Calculated properties

Task: estimate the r²SCAN result for Sc6CrSb2 (scandium chromium antimonide) (space group P-62m).
Answer: worst-axis ρ0λ 103 ×10⁻¹⁶ Ω m² and transport spin polarisation 9 %